When monoclinic ordered GeS0.5Te0.5Se [Cm, #8] is calculated with BEEF-vdW (remark: doubtful: it relaxed to a cell whose proportions differ from the given one's by over 8%), the hole eff. mass (directional harmonic avg.) is 2.904 m0. We ran HSE12s on orthorhombic HgCd2Te3 [Pmn21, #31] (using the PbCd2Te3 cell parameters) and found that its computed Eg is 1.6 eV. When rhombohedral ordered CdSe0.2Te0.8 [R3m, #160] is calculated with DFT (r2SCAN), the mass per unit volume is 5.636 g/cm^3, the average nearest-neighbor distance is 2.782 Å, the cell parameter a is 4.580 Å and the ⟨d⟩ from the Cd site to its 4 NNs is 2.805 Å. We ran TM on triclinic ordered ScIn0.75Ga0.25O3 [P-1, #2] and found that its ΔEf is -2.6 eV per atom. We ran DFT (r2SCAN) on trigonal ZnS (zinc(II) sulfide) [P3m1, #156] and found that its frequency of the lowest Γ-point optical mode (negative values denote imaginary frequencies) is 27.98 cm⁻¹. When rhombohedral BeCd3TeS3 [R3m, #160] is calculated with r2SCAN+D4 (remark: doubtful), the hole eff. mass (directional harmonic avg.) is 0.494 m0. We ran HSE12 on Cu3Au-type HfIr3 (pressure: 2 GPa) and found that its density of states within about 0.2 eV of the Fermi energy is 0.416 states/eV per atom and its mean Fermi velocity ⟨vF⟩ is 6.743 10⁵ m/s. We ran hybrid DFT (HSE06) on tetragonal WRu3 [P4/mmm, #123] and found that its Debye temperature derived from elastic moduli is 485.8 K. We ran rMS-RPBEl on cubic ScTa2 [Fd-3m, #227] and found that its density of states within about 0.2 eV of the Fermi energy is 2.134 states/eV per atom. We ran OFR2 on MgBi4O8 [P-1] and found that its average electron effective mass is 0.63 m0. When trigonal Mn7Al2 [P-3m1, #164] is calculated with DFT (PBEsol) (remark: doubtful), the ΔEf is -0.1 eV per atom. We ran AM05 on tetragonal LaPtGe3 [I4mm, #107] and found that its volume per atom is 20 Å^3/atom. When HfSc3Ta4Ga4 [I4mm] (-4.5% uniaxial strain along [100]) is calculated with DFT (r2SCAN), the frequency of the lowest Γ-point optical mode (negative values denote imaginary frequencies) is 43.01 cm⁻¹. We ran HSE06@PBE on hexagonal BiSeCl (bismuth selenochloride) [P63mc, #186] (using the BiTeCl cell parameters) and found that its computed Eg is 1.8 eV. We ran hybrid DFT (HSE06) on YCuOS [P4/nmm] (at 5 GPa) (remark: without LO-TO splitting) and found that its maximum zone-center phonon frequency (no LO-TO splitting) is 573 cm⁻¹. When monoclinic Ta3AgAu2 [C2/m, #12] is calculated with HSEsol, the computed Eg is 0.0 eV. We ran hybrid DFT (HSE06) on tetragonal InGeGaTe3 [I4mm, #107] (under biaxial strain of -1% in the (100) plane) and found that its computed Eg is 0.0 eV. We ran DFT (PBEsol) on orthorhombic VTi3C2Si2 [Pmm2, #25] and found that its ΔEf is -0.3 eV per atom. When AuInSn [P63mc] is calculated with hybrid DFT (HSE06) (remark: doubtful: it includes the strain energy of another functional's geometry), the ΔEf is -0.1 eV per atom. When monoclinic ordered Mg0.5Zn0.5Se0.75Te0.25 [Cm, #8] is calculated with DFT (PBEsol), the volume per atom is 22 Å^3/atom. When hexagonal ordered MgTe0.25Se0.75 [P63mc, #186] is calculated with MS2, the mixing enthalpy with respect to P63mc MgTe and P63mc MgSe is 10.89 meV/atom. When cubic ZrNH [F-43m, #216] is calculated with PBEsol+U, the frequency of the lowest Γ-point optical mode (negative values denote imaginary frequencies) is 351.7 cm⁻¹. When monoclinic WAs2 (tungsten diarsenide) [C2/m, #12] (under biaxial strain of +1.2% in the (010) plane) is calculated with DFT (PBEsol), the frequency of the lowest Γ-point optical mode (negative values denote imaginary frequencies) is 113.8 cm⁻¹. When tetragonal ordered TaSi1.5Ge0.5C2 [I-4m2, #119] ((110) in-plane biaxial strain of -4.5%, no out-of-plane cell relaxation) is calculated with PET-OMat-S (machine-learned potential), the strain energy Es is 65.25 meV/atom and the mean biaxial stress (tension positive) is -18.68 GPa.